First-principles data

At the r2SCAN on HSE06 geometries level, a silicon interstitial (Si_{i}) in 4H-carborundum (4H polytype, charge +1, spin 1/2, about C1 symmetry, nucleus: Si with 4 C at 1.87 to 1.89 Å, 2.93 Å from the atom with the most spin) (remark: this charge is never the stable one; probably depends on the cell's size; sensitive to the k-mesh; rough, as it's sensitive to the k-mesh; the isotropic part lacks core polarization) shows a ²⁹Si isotropic hyperfine coupling constant of -43.6 MHz and an anisotropic ²⁹Si hyperfine constant b (A∥ = a + 2b) of -1.31 MHz.